Calculated properties

compound; symmetry; case; method; remark; result
In₃GaSe₂S₂; R3m, #160; -1.5% axial strain in the [112̄0] direction; r2SCAN+D3(BJ); -; "lattice parameter along the a axis 3.873 Å; unit cell dimension c 49.38 Å; mass per unit volume 4.989 g/cm3; mean nearest-neighbour (NN) spacing 2.530 Å; shortest In–neighbor distance in the first coordination shell 2.516 Å; d_max from In to its first coordination shell 2.782 Å"
Pd₂AlGa; P4/mmm, #123; -; HSE12; -; volume 14.3 Å³ per atom
Ta₃W₅; Pmm2, #25; -; PBEsol; -; ρ(300 K) 41.9 μΩ·cm
InGaAl₂P₂Sb₂; P2, #3; under biaxial strain of +1.2% in the (001) plane; HSE06; -; lowest q = 0 optical phonon frequency ν_opt (minus sign if imaginary) 63.21 1/cm
RbLiWO₄; I4̄, #82; -; PET-OMat-S (machine-learned potential); -; bulk modulus 19 GPa
Cs₃K₃BrCl₂I₃; Cm, #8; -; PBEsol; -; bulk modulus 13 GPa
In5As4Sb; I-4m2; -; PET-OMAD-S (machine-learned potential); -; formation enthalpy -0.16 eV atom⁻¹
Y3CoZn2; P4/mmm; -; PBEsol; -; net spin moment 0.08 Bohr magnetons per atom
Rb4H2O2BrCl; Pm; -; r2SCAN+D3(BJ)-ATM; -; "⟨ε∞⟩ 2.364; polarization-averaged long-wavelength refractive index 1.538"
NbAuAl; P6₃/mmc, #194; -; SevenNet-l3i5 (machine-learned potential); -; "shear modulus (VRH average) 41.62 GPa; VRH Young's modulus 115.5 GPa; C11 236.4 GPa; C12 158.6 GPa; C13 142.6 GPa; C33 194.5 GPa"
Lu2O2S; P-3m1; -; r2SCAN; -; "lowest q = 0 optical phonon frequency ν_opt (minus sign if imaginary) 103.8 1/cm; ⟨ε∞⟩ 4.898; polarization-averaged long-wavelength refractive index 2.213; birefringence (ne − no) -0.017"
Hf2WSSe5; P3m1; -; HSE06; doubtful: it includes the strain energy of another functional's geometry; formation enthalpy -1.08 eV atom⁻¹